Simulation summary

With HSE06, we obtain for Cs3DyEr2Te6 (C2/m, no. 12) (remark: 4f levels left out) a calculated min. direct gap of 2.57 eV, a calculated E_g (with SOC) of 1.58 eV and a calculated minimum direct band gap with spin-orbit coupling of 2.39 eV.

With GW (G₀W₀@r²SCAN), we obtain for α′-gallium sesquisulfide (Cc, no. 9) a calculated min. direct gap of 3.51 eV, a quasiparticle weight at the valence band maximum of 0.76, a quasi-particle pole strength at the conduction band bottom of 0.80, a calculated E_g (with SOC) of 3.51 eV and a calculated minimum direct band gap with spin-orbit coupling of 3.51 eV. Experiment gives Ga2S3 (Cc) an optical gap of 3.44 eV (α, monoclinic) and a band gap of 3.2 eV.

With HSE06, we obtain for La2MnO2Se2 (Cmc21, no. 36) a calculated min. direct gap of 2.69 eV.

With HSE06, we obtain for Cs2OsBr2Cl4 (I4/mmm, no. 139) a calculated min. direct gap of 1.59 eV.